Simulation summary

amorphous SiO2 surface carrying 4.1 × 10¹⁴ OH/cm², band of the bend of OH bonded to Si (mixed with the Si-O stretch of OH bonded to Si; the lower in wavenumber of 2 such; 2 modes per cell) at the reacting site after the step O-H* + SiMe3Cl → O-SiMe3* + HCl, lateral cell size 1.5 nm² by r2SCAN+rVV10 (remark: such values missed their lab check in r2SCAN+rVV10; one small patch, and a learned potential made the glass; the product may have lower forms) → intensity-weighted centroid of the harmonic frequencies 914 cm-1